HSE06-D3(BJ)//r2SCAN+rVV10 with a ωB97M-V cluster correction predicts that the etch step (*Si)2(*SiH)GeH + Cl2(g) → (*Si)2GeHCl + *SiHCl (Cl2 breaking the Ge-Si dimer bond) on Si0.5Ge0.5(100)-(2×1), with one H on each dimer atom (at a site where one Ge atom starts bonded to H at 1.54, Si at 2.40, Si at 2.41, Si at 2.44 Å, 1.22 nm² cell) (remark: r2SCAN+rVV10 missed its lab check on barriers; a lower path may exist; one random arrangement of the alloy) has a forward activation barrier starting from the adsorbed reactant of 0.84 eV, an apparent activation barrier relative to the separated reactants of 0.66 eV, an activation energy of the reverse reaction of 3.94 eV and an effective barrier, defined as the largest rise from any state to a later state of 0.84 eV. r2SCAN+rVV10 gives perovskite SrTiO3 with 2 interstitial H and 1 Sr vacancy in 4 formula units (lowest arrangement found, stress-free, space group Cm) (remark: not checked against measurements) a fractional contribution of oxygen to the valence band edge of 0.98, a titanium character of the conduction-band-edge states of 0.93 and an oxygen character of the conduction-band-edge states of 0.06. harmonic transition-state theory on RPBE//rev-vdW-DF2 gives SiHCl₃* → SiHCl₂* + Cl* on Mo(321) (remark: it probably has a faster way to split; the saddle is mainly another motion than the bond's breaking; further bonds break past the saddle) a log10 k_fwd (s⁻¹) at 200 °C of 7.9, a log10 k_fwd (s⁻¹) at 300 °C of 8.7, a log10 k_fwd (s⁻¹) at 400 °C of 9.3, a log₁₀(k_−1/s⁻¹), reverse step, per site with θ = 1 for each reacting adsorbate, T = 300 °C of -19.7 and a base-10 logarithm of the reactive sticking coefficient at 300 °C of -8.2. r2SCAN+rVV10 predicts that a freestanding (111)-oriented ZrO₂ thin film 5 cation layers thick, cut from the ferroelectric orthorhombic Pca2_1 phase (polar axis [001], HF-covered surfaces (1 HF/46 Å² each)) (remark: not checked against measurements; it may have no barrier to the lower form; sensitive to the arrangement of H; only metastable; the k-mesh can miss a band edge) has an ionization energy (IE) of the surface toward which the polarization points of 6.24 eV, an IE of the P⁻ face of 7.72 eV, an electron affinity of the positive polar surface of 3.16 eV, an electron affinity χ of the negatively poled surface of 4.64 eV and a calculated energy band gap (counting any surface states) of 3.08 eV. transition-state theory on rev-vdW-DF2//r2SCAN+rVV10 gives (cyclopentadienyl)tris(dimethylamido)hafnium adsorbed on a full inhibitor layer of ethanethiol (bound by EtSH → C2H5S* + ½ H2; 6.3 per nm²) on bare Ru(0001) surface (in-plane cell area 1.57 nm², pressure of the gas 10 Pa) (remark: not checked against measurements; with estimated vibrations) a log10 of the equilibrium site occupancy (fraction of sites) by the intact molecule at 250 °C, neglecting reactions of -10.9. HSE06 + Boltzmann transport with a constant mean free path gives δ-elemental gallium (relaxed using the r2SCAN functional) (remark: the same calculation in r2SCAN missed its lab check; the mean Hall coefficient's sign depends on the scattering that is assumed) a 295 K ordinary Hall coeff. (low field, B along a, − for electrons, + for holes) of -0.346 ×10⁻¹⁰ m³/C, an ordinary Hall resistivity per unit field ρ_H/B at 295 K for weak B along c (negative for electron-like conduction) of -0.652 ×10⁻¹⁰ m³/C and a direction-averaged ordinary low-field Hall coefficient R_H at 295 K (negative for electrons) of -0.448 ×10⁻¹⁰ m³/C. ωB97M-V/SMD//B3LYP-D4 gives the aqueous oxidation of the Si-C bond of SiF3-CH3 (a cluster model of a low-k organosilicate) by H2O2 with F⁻ (3 extra explicit H2O, preassociated etchant at 1 mol/L, multistep oxidation) (remark: this method missed its lab check; probably too high, as this functional overestimates saddles with a long O-O bond) a Gibbs energy of the second transition state relative to the separated reactants (Si-O forms, C-O forms, Si-C breaks, O-O breaks and H transfer, 25 °C) of 129.9 kJ/mol. ωB97M-V//ωB97X-D3(BJ) gives the gas-phase dissociative electron attachment e⁻ + SiEt(NMe2) → SiEt⁻ + NMe2 (remark: not checked against measurements) a thermochemical threshold E_th(0 K) of 3.28 eV. CCSD(T)//PBE0-D3(BJ) gives the gas-phase reaction [Sr(OMe)2]2 → 2 Sr(OMe)2 (remark: not checked against measurements) a ΔH_298K of dissociation of 249.7 kJ/mol. transition-state theory on HSE06-D3(BJ)//r2SCAN+rVV10 gives the reaction O-H* + Hf(NMe2)4 → O-Hf(NMe2)3* + HNMe2 (Hf(NMe2)4 = tetrakis(dimethylamido)hafnium) at a full inhibitor layer of (dimethylamino)trimethylsilane (bound by SiMe3(NMe2) + H* → SiC3H9* + C2H7N; 2.5 per nm²), less one molecule per cell, on a-HfO₂ slab with 6.7 surface OH per nm² (in-plane cell area 1.19 nm², pressure of the gas 10 Pa) (remark: not checked against measurements; from a constrained structure, not a true saddle; one patch of a glass that a learned potential made; with estimated vibrations) a log10 of the net rate per site in s⁻¹ at 150 °C, for this reaction in the absence of competing ones of 4.1, a log10 of the net rate per site in s⁻¹ at 250 °C, for this reaction in the absence of competing ones of 4.1 and a log10 of the net rate per site in s⁻¹ at 350 °C, for this reaction in the absence of competing ones of 3.5. r2SCAN+rVV10 gives the bcc W(110) / one sheet of graphene / bcc W(110) junction (listed from the bottom up, matched at 8:11:8 surface cells, strained by up to 2%, each crystal's close-packed rows turned from the last one's by 11° then 11°, taking the sheet's zigzag rows) (remark: an idealized interface; a layer is distorted or partly rebuilt) an interlayer spacing (between the graphene and the upper W) of 2.61 Å and a shortest C-W distance (between the graphene and the upper W) of 2.23 Å. r2SCAN+rVV10 predicts that the etch step (*Ge)(*Si)(*SiH)SiF + HF(g) + H2O(g) → (*Si)(*SiH)SiF2 + *GeH + H2O(g) (HF breaking the Si-Ge back bond, with H2O as the proton's relay; Ge in place of one of the site's Si neighbours) on dimer-reconstructed Si(100)-(2×1) surface with each dimer atom capped by one H (1.18 nm² slab cell) (remark: this method missed its lab check on barriers; a higher saddle may lie on the way; the saddle covers only a later part of the step; the saddle covers only part of the step) has a reverse barrier height referenced to the adsorbed products of 1.23 eV. transition-state theory with Eckart tunneling on CCSD(T)//ωB97X-D3(BJ) predicts that the silylation channel of the gas-phase MoO₂Cl₂ + SiH₄ reaction leading to MoO₂(SiH₃)Cl + HCl (remark: not checked against measurements; its basis overbinds saddles with such heavy atoms, so the barrier is probably too low) has a log10 k_HPL at 100 °C (k in cm³/molecule/s) of -35.8, a log10 k_HPL at 200 °C (k in cm³/molecule/s) of -30.9, a log10 k_HPL at 300 °C (k in cm³/molecule/s) of -27.6 and a log10 k_HPL at 400 °C (k in cm³/molecule/s) of -25.3. PBE0-D3(BJ)/SMD//B3LYP-D4 gives Si–O bond cleavage in Si(OH)₃-OSi(OH)₃ (SiO₂ cluster model) by two HF molecules in aqueous solution (reactants plus 3 explicit H2O, preformed etchant complex conc. 1 M, associative mechanism) (remark: this method missed its lab check) a largest free energy barrier at 25 °C measured from the reactants or any preceding minimum of 50.2 kJ/mol and a lg(k/s⁻¹) per bond from Eyring theory at 25 °C and c(preassociated etchant) = 1 mol/L of 4.0. ωB97M-V/SMD//B3LYP-D4 predicts that the aqueous-phase HF attack that cleaves the Ti–O bond of the Ti-silicate model cluster Ti(OH)₃-OSi(OH)₃ (1 M etchant, 3 more waters treated explicitly, bond from the metal to the incoming group forms first) (remark: this method missed its lab check; the change with temperature is unreliable; the metal has fewer neighbors than in many solids, so may react far more easily than its film; the metal may hold too few waters; ωB97M-V's barriers on metals are below measured ones; forms with a further bridge, which can be much lower, were left out) has a largest free energy barrier at 80 °C measured from the reactants or any preceding minimum of 35.8 kJ/mol and a log10 of the reaction rate per bond in 1/s from the Eyring equation at 80 °C with 1 M etchant of 7.6. r2SCAN + T-matrix and Boltzmann transport gives the C_{B} defect in c-boron nitride (charge state +1, free-carrier scattering neglected) (remark: this method missed its lab check on dopants that give free carriers; the defect's scattering is probably a little low) a lattice thermal conductivity at 300 K for a defect concentration of 1 × 10¹⁷ cm⁻³ of 814 W m-1 K-1, a k_L (300 K, defect conc. 1e18 cm⁻³) of 814 W m-1 K-1, a lattice thermal conductivity at 300 K for a defect concentration of 1 × 10¹⁹ cm⁻³ of 809 W m-1 K-1, a lattice thermal conductivity κ_L (300 K, 1e20 defects/cm³) of 767 W m-1 K-1 and a lattice thermal conductivity at 300 K for a defect concentration of 1 × 10²¹ cm⁻³ of 567 W m-1 K-1. r2SCAN+rVV10 predicts that the removal of one surface atom as SiCl4(g) on rearranged form of bare C54-TiSi2(001), after adsorbing 7.7 Cl per nm² (1.57 nm² slab cell) (remark: not checked against measurements; a rebuilt layer, which a real surface needn't reach; an upper bound) has a removal energy of the most easily removed site found, with surface species providing any ligands of 2.54 eV. PBE0-D3(BJ)//ωB97X-D3(BJ) gives gaseous c-C4HF7 (name: heptafluorocyclobutane) an ionisation energy (vertical) of 11.70 eV. PBEsol ΔSCF on r2SCAN+rVV10 geometries predicts that an N atom (bonded to 2 H and N, and to Ti of the surface; one of 2 alike) of intact adsorbed N2H4 on bare TiN(100) (coverage 0.86 per nm²) (remark: not checked against measurements) has a N 1s CLS (reference: N bonded to 2 H and N in N₂H₄ gas, adsorbate-free surface WF added) of -1.59 eV. r2SCAN+rVV10//rev-vdW-DF2 gives CH₂CHC on Ni(111) (remark: the same calculation in rev-vdW-DF2 missed its lab check) a formation energy referenced to gas-phase CH₄ and H₂ of 3.61 eV. RPBE on rev-vdW-DF2 geometries predicts that Fe adatom on free-standing 1H-TaS₂ monolayer with a Ta monovacancy (remark: the same calculation in r2SCAN+rVV10 missed its lab check) has a maximum binding energy over all sites, relative to the free atom (positive = bound) of 7.94 eV and an energy of the lowest-energy site referenced to the adatom on the pristine sheet of -4.39 eV. LAK on r2SCAN geometries gives an O atom (bonded to 1 Ga and 2 Zn; 3.33 Å from the defect) at an O vacancy holding two H (charge 0; as two H on metals; the missing O was bonded to 1 Ga and 2 Zn; nearest metals Ga at 1.8 Å, Zn at 2.0 Å, Zn at 2.8 Å, In at 2.9 Å and Ga at 3.7 Å) in low-density amorphous InGaZnO₄ (4.75 g/cm³) (remark: such values missed their lab check; a learned potential made the glass) a ¹⁷O quadrupole coupling C_Q (eQV_zz/h) of 4.24 MHz. ωB97X-D3(BJ) predicts that the gas-phase ligand exchange Co(tmeda)Cl2 + Si2H6 → CoH(tmeda)Cl + SiH3SiH2Cl (tmeda: tetramethylethylenediamine) has an activation entropy at 298 K and 1 bar (from separated reactants, quartet path) of -172.8 J/(mol K) and a zero-point contribution to the activation enthalpy (from separated reactants, quartet path) of 4.3 kJ/mol. r²SCAN predicts that rs-AlN with 12.5% Ge and 4.17% charge-compensating vacancies on the cation sites (no applied stress, one SQS realization with cell contents Al₄₀Ge₆N₄₈) (remark: the same calculation in r2SCAN+rVV10 missed its lab check) has an energy relative to the wurtzite phase of 378.8 meV per formula unit. optB88-vdW//r2SCAN+rVV10 predicts that the reaction [C4H9S]* + Ru(tmm)(CO)3 → [C4H9S]Ru(tmm)(CO)2* + CO (Ru(tmm)(CO)3 = tricarbonyl(trimethylenemethane)ruthenium) at a full inhibitor layer of butanethiol (bound by BuSH → C4H9S* + ½ H2; 6.1 per nm²) on bare Cu(111) surface (in-plane cell area 1.48 nm²) (remark: not checked against measurements; from a constrained structure, not a true saddle) has a ΔE_TS (vs. separated reactants) of 7.15 eV and an E_TS − E_IS, with the adsorbed state as initial state (IS) of 7.59 eV. r²SCAN gives the +2 charge state of the peroxide created when holes self-trap in amorphous 1:3:6 In-Ga-Zn oxide (on atoms within a few Å of an O site at the VBM, initial O–Zn bond lengths 1.87, 1.91 and 1.92 Å) (remark: a learned potential made the glass; not checked against measurements, and a related check on crystals missed; one site in one model; the holes would rather be in the valence band) an E_CBM - E(+2/0) of 1.87 eV and an E(+2/0) - E_VBM of -0.68 eV. scalar-relativistic r2SCAN predicts that an isolated system of one neutral bromine atom and one neutral rhodium atom (spin treatment: unrestricted, state: lowest found) has a net unpaired electron count at an internuclear distance of 1.6 Å of 2, a net unpaired electron count at an internuclear distance of 1.8 Å of 2, a net unpaired electron count at an internuclear distance of 2 Å of 2 and a net unpaired electron count at an internuclear distance of 2.2 Å of 2. B3LYP-D4/C-PCM predicts that the aqueous Si-Si bond oxidation reaction Si(OH)₃-SiH₃ + H₂O₂ (cluster model of silicon) (1 further explicit water, etchant at 1 mol/L, multistep oxidation) (remark: this method missed its lab check) has a Gibbs free energy increase at 25 °C between the two points that define the ωB97M-V barrier of 109.0 kJ/mol. ωB97M-V//ωB97X-D3(BJ) gives the gas-phase protolysis WH2Cp2 + HCl → WHCp2Cl + H2 (remark: this method missed its lab check on activation energies) an enthalpic barrier at 298 K from infinitely separated reactants along the singlet reaction path of 113.4 kJ/mol. ωB97X-D3(BJ) gives gaseous PH2Br (name: bromophosphine) a zero point energy (ZPE) of 0.505 eV. rev-vdW-DF2//r2SCAN+rVV10 gives GaN(0001) with every outermost Ga singly capped (OH:H₂O = 3:1), after adsorptive uptake of 1.9 HF nm⁻² (1.05 nm² slab cell) (remark: the polar slab has an unscreened field; the starting surface has a lower form) a ΔV_vac relative to the unmodified surface, referenced to the bulk-like potential in the slab interior of 0.48 eV. ωB97M-V//ωB97X-D3(BJ) gives gas-phase negative ion formation via e⁻ + SiF₂BrI → SiF₂Br + I⁻ (remark: not checked against measurements) a thermochemical threshold E_th(0 K) of 0.30 eV.